First-principles data

At the HSE06 level, Al2AsP (space group P21/m) (remark: doubtful: it includes the strain energy of another functional's geometry) shows a mixing enthalpy with respect to R-3m AlP and R-3m AlAs of 10.81 meV/atom.
According to EAM (force field), the (010) facet of Pt2AgCu3 (space group No. 38) (3.7 Å thick film) has a surface energy σ of 1.95 J/m2.
In the lab, Si3N4 (P31c) shows a formation enthalpy of -850.9 kJ/mol (α). At the r2SCAN level, α-Si3N4 (space group P31c) (remark: doubtful: it includes the strain energy of another functional's geometry) shows a formation energy of -1.33 eV atom⁻¹.
At the LDA level, the (11-20) surface of ZnSiN2 (space group R3m) (4.6 Å film) shows an E_vac − E_VBM of 5.72 eV.
At the PBE level, a sheet of BiSbSe2Te shows an E_vac − E_VBM of 5.66 eV.
At the PBE level, Co3Ni2Si10 (space group No. 71) shows a unit-cell parameter a of 3.796 Å, a unit-cell edge length b of 5.381 Å, a unit-cell edge length c of 19.01 Å, a calculated density of 4.918 g cm⁻³, a mean nearest-neighbour distance of 2.315 Å and an average distance from Co to its 8 nearest neighbors of 2.317 Å.
In the lab, Sn3N4 (γ, spinel, Fd-3m) shows a band gap of 1.6 eV (direct, approximate). At the r2SCAN level, beta-Sn3N4 shows a calculated minimum direct band gap of 0.532 eV.
At the PBE+D3(BJ) level, an ultrathin sheet of SnPtS4 (space group No. 10) (1L nanosheet) shows a calculated minimum direct band gap of 1.729 eV.